Computed values

DFT-r2SCAN predicts that Y in dilute solid solution in cubic Nb4Ni2N (space group Fd-3m) (remark: it replaces Nb; with a chemical potential of -0.46 eV for the replaced atom) has a heat of solution from its element of 0.38 eV. DFT-r2SCAN gives Si in dilute solid solution in cubic TiW7 (space group Im-3m) (remark: it replaces W; with a chemical potential of -0.02 eV for the replaced atom) a heat of solution from its element of 0.36 eV. DFT-r2SCAN gives a dilute Cu solute in rock-salt ScSe (space group Fm-3m) (remark: it replaces Se; with a chemical potential of -3.57 eV for the replaced atom) a heat of solution from its element of -0.81 eV. DFT-r2SCAN predicts that Ca in dilute solid solution in double hexagonal close-packed La (remark: it replaces La) has a heat of solution from its element of 0.19 eV, a heat of solution at saturation of 0.19 eV and a change of volume of 4.8 Å³ per solute atom. r2SCAN+rVV10 gives Co in dilute solid solution in rock-salt SnTe (space group Fm-3m) (remark: it replaces Sn; with a chemical potential of -0.49 eV for the replaced atom) a heat of solution from its element of 0.96 eV. DFT-r2SCAN predicts that Sb in dilute solid solution in orthorhombic Ni2Ge (remark: it replaces Ge; with a chemical potential of -0.4 eV for the replaced atom) has a heat of solution from its element of 0.57 eV. DFT-r2SCAN predicts that Si in dilute solid solution in AlB2-type MnB2 (space group P6/mmm) (remark: it replaces B; with a chemical potential of -0.08 eV for the replaced atom) has a heat of solution from its element of 3.01 eV. DFT-r2SCAN predicts that a dilute Si solute in La2Ni2In (space group Pbam) (remark: it replaces Ni; with a chemical potential of -0.35 eV for the replaced atom) has a heat of solution from its element of -1.22 eV. r2SCAN+rVV10 predicts that Sr in dilute solid solution in rock-salt PrAs (remark: it replaces Pr; with a chemical potential of -3.55 eV for the replaced atom) has a heat of solution from its element of -2.23 eV. DFT-r2SCAN gives Cu in dilute solid solution in tetragonal PrRhIn5 (space group P4/mmm) (remark: it replaces Rh; with a chemical potential of -1.67 eV for the replaced atom) a heat of solution from its element of -0.02 eV. DFT-r2SCAN gives a dilute Ga solute in Cu2GeS3 (space group Imm2) (remark: it replaces Ge; with a chemical potential of 0.0 eV for the replaced atom) a heat of solution from its element of -1.29 eV. DFT-r2SCAN predicts that Si in dilute solid solution in hexagonal Zr5Pb3S (space group P63/mcm) (remark: it replaces S; with a chemical potential of -3.92 eV for the replaced atom) has a heat of solution from its element of -1.83 eV. DFT-r2SCAN predicts that Cu in dilute solid solution in rock-salt TiC (remark: it replaces C; with a chemical potential of -0.93 eV for the replaced atom) has a heat of solution from its element of 2.46 eV. DFT-r2SCAN gives Sb in dilute solid solution in orthorhombic Nb2C (space group Pnma) (remark: it replaces Nb; with a chemical potential of -0.29 eV for the replaced atom) a heat of solution from its element of 2.90 eV. DFT-r2SCAN gives P in dilute solid solution in Cu2Sb-type MnAlGe (space group P4/nmm) (remark: it replaces Ge; with a chemical potential of 0.0 eV for the replaced atom) a heat of solution from its element of -0.41 eV. DFT-r2SCAN predicts that Nb in dilute solid solution in cubic Ti3WN4 (space group Pm-3m) (remark: it replaces W; with a chemical potential of 0.0 eV for the replaced atom) has a heat of solution from its element of -2.44 eV. DFT-r2SCAN predicts that W in dilute solid solution in cubic Mn (space group P4132) (remark: it replaces Mn) has a heat of solution from its element of 0.77 eV, a change of volume of 1.6 Å³ per solute atom and a solute moment of 0.3 μB. DFT-r2SCAN gives Ge in dilute solid solution in tetragonal ZrIn3 (space group I4/mmm) (remark: it replaces In; with a chemical potential of -0.13 eV for the replaced atom) a heat of solution from its element of -0.36 eV. DFT-r2SCAN predicts that a dilute La solute in BaNi9As5 (space group P63/mmc) (remark: it replaces Ba; with a chemical potential of -3.53 eV for the replaced atom) has a heat of solution from its element of -3.77 eV. DFT-r2SCAN gives In in dilute solid solution in C11b WSi2 (remark: it replaces Si; with a chemical potential of -0.46 eV for the replaced atom) a heat of solution from its element of 1.94 eV. DFT-r2SCAN gives a dilute Mn solute in Hf (space group P6/mmm) (remark: it replaces Hf) a heat of solution from its element of 0.32 eV, a change of volume of -5.2 Å³ per solute atom and a solute moment of 3.9 μB. DFT-r2SCAN gives dilute oxygen incorporated on the boron sublattice (O_B) in Fe2AlB2 MAB phase (remark: with a chemical potential of -0.44 eV for the replaced atom) a heat of solution from its element of 0.46 eV. DFT-r2SCAN gives Co in dilute solid solution in α-Ti3SiC2 (remark: it replaces Si; with a chemical potential of -0.65 eV for the replaced atom) a heat of solution from its element of 0.73 eV. DFT-r2SCAN predicts that Ga in dilute solid solution in tetragonal Cr5Ge3 (space group I4/mcm) (remark: it replaces Ge; with a chemical potential of -0.03 eV for the replaced atom) has a heat of solution from its element of -0.45 eV. DFT-r2SCAN predicts that a dilute La solute on Pd's site in Pd4S (space group P-421c) (remark: with a chemical potential of -0.01 eV for the replaced atom) has a heat of solution from its element of -2.65 eV. DFT-r2SCAN predicts that Ga in dilute solid solution in cubic Mn3IrGe (space group P213) (remark: it replaces Ge; with a chemical potential of -0.21 eV for the replaced atom) has a heat of solution from its element of -0.45 eV. DFT-r2SCAN gives Si in dilute solid solution in D019 Mn3Ga (space group P63/mmc) (remark: it replaces Ga; with a chemical potential of -0.61 eV for the replaced atom) a heat of solution from its element of -0.58 eV. DFT-r2SCAN predicts that Ta in dilute solid solution in tetragonal YPd2Ge2 (space group I4/mmm) (remark: it replaces Pd; with a chemical potential of -0.97 eV for the replaced atom) has a heat of solution from its element of 0.32 eV. DFT-r2SCAN gives Pt in dilute solid solution in cubic W (space group Pm-3n) (remark: it replaces W) a heat of solution from its element of -0.24 eV, a change of volume of -2.0 Å³ per solute atom and a strongest binding with a neighbouring vacancy of 0.49 eV. DFT-r2SCAN gives a dilute P solute in MnGe (space group P213) (remark: it replaces Ge; with a chemical potential of 0.0 eV for the replaced atom) a heat of solution from its element of -0.52 eV. DFT-r2SCAN gives In in dilute solid solution in L12 Fe3Ge (remark: it replaces Ge; with a chemical potential of -0.2 eV for the replaced atom) a heat of solution from its element of 0.84 eV. r2SCAN+rVV10 predicts that Hf in dilute solid solution in tetragonal SrMnBi2 (space group I4/mmm) (remark: it replaces Mn; with a chemical potential of -0.19 eV for the replaced atom) has a heat of solution from its element of 0.48 eV.